At the RPBE//r2SCAN+rVV10 level, the reaction BH3(g) → BH2* + H* (dissociative adsorption) at neighbouring atoms of two dimers in one row (bare Si and bare Si) on clean Si(001)-(2×1) (2.36 nm² cell) (remark: not checked against measurements) shows an E_ads of the unreacted molecule (negative = bound) of -1.64 eV and a reaction energy relative to the separated reactants, product at the best site found of -1.91 eV.